According to PET-MAD-S 1.6 (machine-learned potential), SrTa2NbC6 in Cm, no. 8 has a bulk modulus of 166 GPa.
According to PET-OMat-S (machine-learned potential), Fe6Sn3Si2Ge in P-6m2, no. 187 has a bulk modulus of 115 GPa.
At the LDA level, WCrSi4 in Cmmm, no. 65 shows a bulk modulus of 224 GPa.
At the GGA-PBE level, K2NaAlAsP in Ima2, no. 46 shows a bulk modulus of 23 GPa.